Crystal & Symmetry & Functional & Bulk modulus [GPa] \\
\hline
Y3Zn7Ga4 & C2/m & r2SCAN & 86 \\
Hf2TiN & C222_1 & r2SCAN & 162 \\
InTaSe2 & P-6m2 & r2SCAN & 49 \\
MgAs2 & C2/m & r²SCAN+rVV10 & 41 \\
NbS3-HP & P21/m & r²SCAN+rVV10 & 47 \\
RbZnBr3 & P2_1 & r2SCAN & 9 \\
NiIn7V8O32 & C2/m & r2SCAN & 88 \\
ZrPd4Au4 & I4/mmm & r2SCAN & 166 \\
Zr3Zn3N & Fd-3m & PBEsol & 143 \\
DyPdAuSi2 & I-4m2 & r2SCAN & 139 \\
Ni3PtSi4 & P2_1/m & r2SCAN & 184 \\
AlZr4N3 & P6_3/mmc & r²SCAN+rVV10 & 193 \\